compound & space group & case & method & remark & result \\
\hline
MgO & Fm-3m, cubic & sodium-for-magnesium substitution paired with a sodium-for-magnesium substitution (Na_Mg–Na_Mg), charge -1, spin 1/2, about C2v symmetry, nucleus: Mg with 6 O at 2.07 to 2.19 Å, 2.19 Å from the atom with the most spin, mean of 2 alike & DD-PBE0 on HSE06 geometries & HSE06, which gave the structure, may spread the hole too far; the isotropic part lacks core polarization & A_iso(²⁵Mg) 1.69 MHz; b(²⁵Mg) = (A∥ − a)/2 -0.25 MHz \\
gaseous Ni(iPr-dad)2 & - & iPr-dad: 1,4-diisopropyl-1,4-diazabutadiene & r2SCAN-D4//PBE0-D3(BJ) & - & energy of the quintet relative to the broken-symmetry singlet 66.8 kJ/mol \\
diamond cubic Si & Fd-3m, cubic & substitutional nitrogen impurity paired with a substitutional selenium impurity (N_Si–Se_Si), charge 0, spin 1/2, about C3v symmetry, nucleus: Se with 3 Si at 2.42 to 2.43 Å, part of the defect, 2.42 Å from the atom with the most spin & r2SCAN on HSE06 geometries & the cell is far too small for this state; sensitive to the k-mesh; the isotropic part lacks core polarization; in a test radical the isotropic part was over 25% off the all-electron value & A_iso(⁷⁷Se) 672 MHz; ⁷⁷Se dipolar hyperfine constant T (A∥ = A_iso + 2T) 9.45 MHz \\
4H-SiC & - & vanadium-for-silicon substitution paired with a carbon vacancy defect, 4H polytype, charge +1, spin 1, on the hexagonal site of C and the hexagonal site of Si, about C3v symmetry, nucleus: C with 3 Si at 1.86 to 1.89 Å and 1 V at 2.01 Å, 2.01 Å from the atom with the most spin, mean of 3 alike & HSE & - & isotropic ¹³C hyperfine coupling constant -15.1 MHz; dipolar ¹³C hyperfine coupling constant T (A∥ = a_iso + 2T) 0.33 MHz; local spin population from Voronoi analysis -0.029 electrons; atomic s spin population ρs (PAW sphere) -0.005 electrons; atomic p spin population ρp (PAW sphere) -0.031 electrons \\
wurtzite BeO & P63mc, hexagonal & interstitial hafnium atom (Hf_i), in the energetically most favorable arrangement on its migration route & HSE & a rival form or path lies close; not checked against measurements & lowest principal value of the force dipole tensor at defect charge q = +4, Fermi level at the top of the valence band (positive when it dilates the crystal) 30.9 eV; elastic dipole tensor, middle principal component, q = +4, EF at VBM, positive if the defect expands the lattice 33.4 eV; largest principal elastic dipole component, q = +4, Fermi level referenced to and set at the VBM (positive sign for lattice dilation) 49.4 eV \\
CO2 on the bare Ta-terminated θ-TaN(0001) surface & - & 1.12 intact molecules per nm² & rev-vdW-DF2 & the surface is metastable, as it has a lower form; at best metastable, as a reacted form is lower in r2SCAN+rVV10 & shortest O_ads–Ta_surf bond distance 2.03 Å \\
an extra F atom in amorphous Ti42C17N41 & - & in one cell, at the most stable site, with nearby atoms Ti 2.06, Ti 2.10, Ti 2.20 Å away, without zero-point energy & RPBE on rescaled r2SCAN geometries & not checked against measurements; a site's energy may be too low, if the glass itself settled; a cell of the glass isn't fully settled; a most stable site has a host atom moved to another place, and a lower one may have been missed; a learned potential made the glass & ΔE_sol per atom from F2(g) at the lowest-energy site -3.89 eV \\
the reaction CH2C* → CHC* + H* on Al-terminated Ni2Al3(10-11) & - & - & harmonic transition-state theory on optB88-vdW//rev-vdW-DF2 & the same calculation in rev-vdW-DF2 missed its lab check on barriers & log10(kf/s⁻¹) at 200 °C -2.0; log10(kf/s⁻¹) at 300 °C 0.7; log10(kf/s⁻¹) at 400 °C 2.6; log10 of the site-normalized backward rate constant in s⁻¹ at unit coverages, 300 °C 4.0 \\
a-Ga-Zn-O (cation ratio Ga:Zn = 1:5) & - & O atom (neighbours Zn at 1.79 Å (which has 3 O), Zn at 1.91 Å (4 O), Zn at 1.91 Å (4 O); 3.02 Å from the defect) at an O vacancy (charge 0; the missing O was bonded to 1 Ga and 2 Zn; nearest metals Ga at 1.5 Å, Zn at 1.5 Å, Zn at 2.2 Å, Zn at 3.2 Å and Zn at 3.6 Å) & HSE06 ΔSCF on r2SCAN geometries & not checked against measurements; a learned potential made the glass & O 1s binding energy relative to the average for oxygen in the defect-free film -0.54 eV \\
monoclinic HfO2 & - & calcium-for-hafnium substitution paired with a nitrogen-for-oxygen substitution (Ca_Hf–N_O), charge 0, spin 1/2, on the O site with 3 Hf at a mean 2.08 Å, about C1 symmetry, nucleus: Hf with 6 O at 2.05 to 2.25 Å and 1 N at 2.40 Å, 2.4 Å from the atom with the most spin & PBEsol on HSE06 geometries & the isotropic part lacks core polarization & A_iso(¹⁷⁷Hf) -9.04 MHz; ¹⁷⁷Hf dipolar HFC A_dip (A∥ = A_iso + 2A_dip) 1.52 MHz \\
reaction Ru(Me-amd)2(CO)2(g) + 1/2 O2(g) → Ru(s) + 2 CH3NC(CH3)NCH2(g) + 2 CO(g) + H2O(g) & - & Me-amd: N,N'-dimethylacetamidinate & CCSD(T) with measured sublimation enthalpies & - & ΔH_rxn(298 K) 0.99 eV \\
InGaZnO4 & P2/m, monoclinic & oxygen vacancy defect (v_O), Ga and Zn ordered in rows, charge +1, spin 1/2, on the O site with 3 In and 1 Zn at a mean 2.12 Å, about Cs symmetry, nucleus: In with 5 O at 2.12 to 2.20 Å, with the most spin & r2SCAN on HSE06 geometries & this charge is never the stable one & ¹¹⁵In nuclear quadrupole coupling constant 165 MHz; local spin population from Voronoi analysis 0.140 electrons \\